First-principles data

Formula & Symmetry & Method & Volume [Å³/atom] \\
\hline
InGa2SbAs2 & Cm & DFT (PBEsol) & 26.4 \\
B4PAsSb2 & Pmm2 & DFT (PBEsol) & 15.0 \\
BaMgHg$_{2}$Al$_{2}$ & P$\bar{3}$m1 & SCAN & 24.2 \\
RbTaF$_{6}$ & Fm$\bar{3}$m & hybrid DFT (HSE06) & 26.5 \\
Cs2NaInH6 & Fm-3m & DFT (r2SCAN) & 17.4 \\
HfNb3CN3 & Pm-3m & HSE03 & 10.9 \\
MoSi2-type Ti$_{2}$Zn & - & r²SCAN+SOC & 16.1 \\
KLi$_{2}$P & Fm$\bar{3}$m & PET-OMat-S+D3(BJ) (machine-learned potential) & 17.1 \\